First-principles data

At the optB88-vdW level, copper-site antimony (Sb<sub>Cu</sub>) in SrCu<sub>3</sub>O<sub>4</sub> [Pm-3n, No. 223] (1 in 12) (remark: doubtful: it includes the strain energy of another functional's geometry) shows a substitution energy of -0.57 eV. According to r²SCAN, arsenic-site germanium (Ge<sub>As</sub>) (3-fold site) in Ba<sub>2</sub>SrIn<sub>2</sub>As<sub>4</sub> [P-1, No. 2] (1 in 16) has a theoretical widest gap near the Fermi level of 0.340 eV and a theoretical gap between filled and empty levels of 0.000 eV. According to MN15-L, Ge substituting for Pt (next to 11 Pt and 1 Ti) in TiPt8 [I4/mmm] (6.25% Ge) has a density of states within about 0.4 eV of the Fermi level of 0.635 states/eV per atom. According to r²SCAN, magnesium-site antimony (Sb<sub>Mg</sub>) in BaMgSiS<sub>4</sub> [P2<sub>1</sub>/m, No. 11] (1 in 4) has a net spin moment of the cell of 1 μB and a largest spin moment on one atom of 0.360 μB. According to optPBE-vdW, an isolated sheet of CdZn<sub>2</sub>Se<sub>3</sub> [P2<sub>1</sub>/m, No. 11] (2 layers) has an ionization energy of 6.07 eV. At the GGA-PBEsol level, ZrPt<sub>7</sub>Ge<sub>2</sub> [I4/mmm, No. 139] shows a density of states within about 0.2 eV of the Fermi level of 0.268 states/eV per atom, a shear modulus (Hill average) of 75.13 GPa, a Young's modulus (Hill average) of 202.2 GPa, an elastic constant C11 of 306.9 GPa, an elastic constant C12 of 192.2 GPa and an elastic constant C13 of 176.4 GPa. According to HLE17, a film, in (100) orientation, of NiAl<sub>2</sub> (about 8 Å thick ({100} on the underlying tetragonal axes), with Si for the outermost Al) has a work function of 5.40 eV. When undoped MgSe (zinc blende, F-43m) is measured, the band gap is 4.05 eV (300 K). According to GGA-PBEsol, magnesium-site antimony (Sb<sub>Mg</sub>) in B4 magnesium selenide (1 in 24) (remark: doubtful) has a theoretical widest gap near the Fermi level of 1.203 eV. According to SCAN+rVV10, ordered Sr<sub>0.5</sub>Ca<sub>0.5</sub>Cl<sub>2</sub> [Cmmm, No. 65] has a volume of 30.4 Å³ per atom. According to BEEF-vdW, TaMo<sub>5</sub> [P-3m1, No. 164] (remark: doubtful: it includes the strain energy of another functional's geometry) has a formation energy of -0.08 eV per atom. According to r²SCAN, the (11-20) facet of SrRhO<sub>6</sub>At [P312, No. 149] (5.4 Å film) has a theoretical band gap of 0.97 eV. According to DFT-LDA, ordered Mg<sub>0.2</sub>Cd<sub>0.4</sub>Zn<sub>0.4</sub>Se [R3m, No. 160] has a hole mass (harmonic mean over directions) of 0.231 m_e.